- cubic TaMn in Pm3̄m, #221, (110)-oriented surface, 12.8 Å thick layer: DFT-PBEsol density of states within about 0.2 eV of the Fermi level 0.850 states/eV per atom
- orthorhombic Ba₂Mg₄Sn₃Ge in C222, #21: DFT-r2SCAN density of states within about 0.4 eV of the Fermi level 0.272 states/eV per atom